DFT results

Cs4SnTe3 (R3m) by r2SCAN+rVV10 -> ΔE_f -0.98 eV/atom
rock-salt chromium mononitride (Fm-3m) by r2SCAN meta-GGA -> ΔE_f -0.86 eV/atom [measured: formation enthalpy -123.5 kJ/mol (fcc, 298 K)]
Yb6Ni3Al7O24 (I41/a) by r2SCAN+U -> ΔE_f -3.01 eV/atom
CoBeB (I4mm) by r2SCAN meta-GGA -> ΔE_f -0.07 eV/atom
CsCrS2 (P-1) by r2SCAN meta-GGA -> ΔE_f -1.15 eV/atom
MoO(PO4) (P4/n) by r2SCAN meta-GGA -> ΔE_f -2.23 eV/atom
Lu4S3Cl6 (P1) by DFT (PBE) -> ΔE_f -2.17 eV/atom
LaRuSi2 (Cmcm) by r2SCAN meta-GGA -> ΔE_f -0.75 eV/atom
H3PO (R3m) by r2SCAN+D4 -> ΔE_f -0.54 eV/atom
Cu2CdSnTe4 (I-42m) by r2SCAN meta-GGA -> ΔE_f -0.27 eV/atom
LuCu5S4 (Pmc2_1) by r2SCAN meta-GGA -> ΔE_f -0.71 eV/atom
Cr2O3 (R-3) by PBE+U -> ΔE_f -2.24 eV/atom [measured: Cr2O3 (eskolaite, R-3c): formation enthalpy -272.4 kcal/mol (298 K)]